First-principles data

Calculations on a shorted capacitor of wurtzite Al0.67Sc0.33N (0001) between W(110) electrodes (8 cation planes thick, ordered alloy with zigzag chains of the rarer cation, bcc W strained to fit the film, abrupt single-domain model, with 1/3 N removed for each outermost cation at its top interface, polarized toward the top interface, at the interface that the polarization points away from) with r2SCAN+rVV10 (remark: not checked against measurements) yield an areal density of Sc(film)–W(electrode) contacts of 15.7 per nm², a d_min(Sc_film–W_electrode) of 2.70 Å and an avg. contact length, film Sc to electrode W of 3.31 Å.